First-principles data

We ran r²SCAN on an O atom (bonded to 1 In and 2 Ga; 2.56 Å from the defect) at interstitial H (charge -1; as H on metal; nearest metals In at 1.8 Å, Ga at 1.9 Å, Ga at 2.5 Å, Ga at 2.8 Å and In at 3.8 Å) in a-InGaZnO$_{4}$ cooled at a rate of 3 × 10¹² K/s (remark: not checked against measurements; a learned potential made the glass; usually not the lowest form at this charge; includes a lasting rearrangement of the glass; without the cell's charged background, about 0.2 eV higher per unit of positive charge; with the core hole its sign may differ) and found that its O 1s XPS binding energy shift (initial-state approximation) referenced to the mean of all O sites in the defect-free film is 0.25 eV and its initial-state oxygen 1s core-electron binding energy minus that of the same atom without the defect is -0.12 eV.